A surface Hf atom (bonded to 6 O, and to I of the adsorbate; 1.8 Å below the adsorbate-free surface's top heavy atom; one of 3 alike) beside reacted HfI4 (split into HfI3 (on Hf and O) and I (on Hf)) on hydroxylated monoclinic HfO2(-111), with 2.3 terminal OH and 2.3 bridging OH per nm² (coverage 0.76 per nm²) was studied in HSE06 ΔSCF on r2SCAN+rVV10 geometries (remark: its lab check passed, but had no case like this; other products may be lower; less sure for a transition metal in a compound), where its Hf 4f7/2 chemical shift referenced to the substrate's own Hf 4f7/2 line equals 0.09 eV.